Calculated properties

- HfOsGe (P-62m): r²SCAN average volume per atom 16.3 A^3/atom
- KLaTaMoO6 (C2/c): r²SCAN average volume per atom 13.0 A^3/atom
- V5Si3N (P63/mcm): r²SCAN average volume per atom 11.8 A^3/atom
- S4O5F8 (P1): r2SCAN+D4 average volume per atom 15.0 A^3/atom
- KPdCrF6 (Pmmm): r2SCAN+U average volume per atom 15.1 A^3/atom
- Sr2HfNbO6 (P21/c): r²SCAN average volume per atom 13.4 A^3/atom
- Cr2O3(AsO4) (P21): r2SCAN+U average volume per atom 14.6 A^3/atom
- Y2Pt3Zn (P21/m): r²SCAN average volume per atom 19.5 A^3/atom
- Sr2GaOsO6 (R-3m): r2SCAN+rVV10 average volume per atom 11.9 A^3/atom
- Sc3Ti2GeSi2 (Cmcm): PBE average volume per atom 18.1 A^3/atom
- MgReH9 (P-6): r²SCAN average volume per atom 11.0 A^3/atom
- MnNi2Be2 (I4mm): r2SCAN+rVV10 average volume per atom 9.7 A^3/atom
- NaPd2O3 (R-3m): HSE06+D3 average volume per atom 13.9 A^3/atom
- AgInF4 (C2/c): r²SCAN average volume per atom 14.4 A^3/atom
- Li5Sn (F-43m): r²SCAN average volume per atom 17.4 A^3/atom
- RbBiSnSe3 (R3m): r2SCAN+rVV10 average volume per atom 30.4 A^3/atom